First-principles data

Na2BaH3I [No. 107] | HSE06 hybrid DFT | computed minimum direct band gap: 4.11 eV
ThSbTe [No. 71], wavelength: 633, thickness: 10 | DFT (PBE) | CIELAB yellow-blue coordinate b*: -2 | CIELAB chroma: 4 | solar absorptivity of a planar surface: 55 % | daylight transmission through a film of thickness 10 nm: 26 % | energy width of the hyperbolic regime: 0.90 eV
CaYNiH5 [No. 107] | DFT (PBEsol) | room-temperature resistivity: 10.6 μΩ·cm
Ra2TiO4 [P21/c] | HSE06 hybrid DFT | formation energy from the elements: -3.01 eV per atom
high-temperature barium metasilicate | r2SCAN meta-GGA | computed VBM–CBM gap: 5.36 eV
SrPb2As2 [P-3m1] | r2SCAN meta-GGA | atomic volume: 31.7 A^3/atom
SrPd2Ag3 [No. 65] | r2SCAN meta-GGA | net magnetic moment μ: 0.00 μ_B/atom
La4GeSiI4 [P-3m1], temperature: 300 | Boltzmann equation in PET-MAD, on a structure that the potential relaxed and DFT didn't | mean lattice thermal conductivity κ_L at 300 K (BTE, machine learning potential): 2.56 W/mK | phonon thermal conductivity in the direction of highest conductivity at 300 K from Boltzmann transport calculations with an ML potential: 3.76 W/mK | lattice thermal conductivity along the least conductive direction at 300 K (BTE, machine-learned potential): 0.14 W/mK | ratio of maximum to minimum directional lattice thermal conductivity at 300 K from the Boltzmann transport equation with a machine learning interatomic potential: 25.98 | directionally averaged lattice thermal conductivity κ_L of the isotopically pure crystal at 300 K from the phonon BTE with an ML potential: 2.56 W/mK | average phonon linewidth-to-frequency ratio at 300 K from the Boltzmann transport equation with a machine-learned interatomic potential: 2.0 %
CuZn2GaTe4 [No. 121] | the Wannier-Mott model (on r2SCAN's masses and permittivity) | Wannier exciton Bohr radius a_X: 72.7 Å | Wannier-Mott exciton binding energy: 0.011 eV
LaRu4Sb12 [No. 204] | DFT (PBEsol) | PBEsol orientation-averaged coefficient of linear thermal expansion α at 300 K in the full quasiharmonic approximation: 9.3 10⁻⁶/K | fraction of the positive thermal expansion canceled by negative-Grüneisen modes at 300 K (PBEsol): 0.0 %
SrAg2Ge2 [I4/mmm] | phonons alone in r2SCAN, at 300 K | r2SCAN electron mean free path at 300 K: 12.1 nm
Li5InO4 [No. 10] | r2SCAN+rVV10 | D_calc: 3.93 g cm⁻³ | energy relative to competing phases: 5 meV/atom | cohesion energy: 4.21 eV per atom